Computed values

B–N bond rupture of B(NH₂)₂–NHB(NH₂)₂, a boron nitride cluster model, by water-solvated HF₂⁻, 3 additional explicit H₂O, etchant at 1 mol L⁻¹, associative reaction path; r²SCAN-D4/SMD//B3LYP-D4 (remark: this method missed its lab check; in ωB97M-V/SMD it lies below a neighboring minimum, so is no barrier from that side); Gibbs energy of the second transition state relative to the separated reactants (H transfer, 25 °C) 38.6 kJ/mol; Gibbs energy of the third transition state relative to the separated reactants (H transfer, 25 °C) 34.8 kJ/mol
Ru(0001), with a quarter layer of O in hcp hollows (2×2), band of the torsion of CH3 bonded to C (mixed with the motion of the slab's own bonds; one mode per cell) at the reacting site after the step ZnEt2 → ZnEt* + Et*, 1.0 nm² cell; rev-vdW-DF2 (remark: such values missed their lab check in r2SCAN+rVV10; the product may have lower forms); harmonic wavenumber 292 cm-1
initially bare Si(100), with buckled dimers (p(2×2)), after adding 10.2 Cl per nm², one impact of a neutral 25 eV Kr atom, incident along the normal, aimed at a point 0.1 Å from the highest Si atom, on a line that passes 1.85 Å from Cl 1.0 Å above the top and 0.10 Å from Si at the top, slab at 0 K, depths below the host's highest atom, negative above it; r²SCAN molecular dynamics (remark: one trajectory, not a mean); kinetic energy of the slab (at 1.3 fs) 0.00 eV; kinetic energy of the slab (at 9.8 fs) 0.00 eV; kinetic energy of the slab (at 18.5 fs) 0.02 eV; kinetic energy of the slab (at 27.4 fs) 0.33 eV; kinetic energy of the slab (at 37.8 fs) 3.38 eV; kinetic energy of the slab (at 43.2 fs) 7.42 eV
single titanium adatom at a close-packed step of Ir(100); RPBE (remark: the same calculation in r2SCAN+rVV10 missed its lab check on metal adatoms); adsorption energy at the step's foot, from the free atom (negative if bound) -7.214 eV
Si₀.₅Ge₀.₅(100)-(2×1) slab whose dimer atoms each carry one Cl, reacted InMe3 (split into CH3ClIn (with Cl from the slab, on Si) and C2H6 (with no bond to the surface)), at a coverage of 0.82/nm²; r²SCAN on r²SCAN+rVV10 geometries (remark: one random arrangement of the alloy; other products may be lower); shift of the vacuum level by the adsorbate (relative to the adsorbate-free surface) -0.15 eV
hafnon (HfSiO₄), Fe atom occupying a Hf lattice site (FeHf), charge +1, spin 7/2, about C1 symmetry, nucleus: O with 1 Si at 1.69 Å and 1 Fe at 2.12 Å, 2.12 Å from the atom with the most spin; HSE06 hybrid DFT; isotropic ¹⁷O hyperfine coupling a -18.9 MHz; axial ¹⁷O hyperfine coupling b (A∥ = a + 2b) -13.2 MHz; quadrupole coupling eQVzz/h of ¹⁷O -10.0 MHz; field-gradient asymmetry η 0.77; net spin on the atom (in its Voronoi cell) 0.719 electrons; net s spin on the atom (in its PAW sphere) 0.020 electrons
Zr₄Al₃ (#191), Zr randomly substituted for Al, concentration 14% on the aluminum sublattice, 6.2 per 100 sites overall; DFT (PBEsol); root-mean-square displacement of the atoms from their lattice sites 0.06 Å; largest principal strain against the perfect crystal at equal volume (in any cell, uncertain by up to 2 points) 0.9 %
amorphous indium zinc oxide with an atomic In:Zn ratio of 1:3, O atom (neighbours Zn at 1.96 Å (which has 4 O), Zn at 2.00 Å (5 O), In at 2.10 Å (5 O), In at 2.47 Å (6 O)), pristine, quenched model 7, 1 eV broadening, energies calibrated against the measured ZnO peak; LAK with a full core hole on r²SCAN geometries (remark: such values missed their lab check; a learned potential made the glass); onset of the O K-edge absorption (where the cross-section reaches 0.25 Mb) 531.76 eV; centroid of the O K-edge absorption (over 528 to 548 eV) 538.24 eV; peak energy of the O K-edge absorption (1st of 3 peaks) 534.0 eV; peak energy of the O K-edge absorption (2nd of 3 peaks) 537.2 eV; peak energy of the O K-edge absorption (3rd of 3 peaks) 543.8 eV